Calculated properties

compound & symmetry & case & theory & strain energy [meV per atom] & average in-plane stress (tensile positive) [GPa] \\
\hline
SrZnC2O6 & R-3 & biaxial ε∥ = +1.5%, (10-10) plane & SevenNet-l3i5+D3(BJ) (machine-learned potential) & 1.823 & 1.639 \\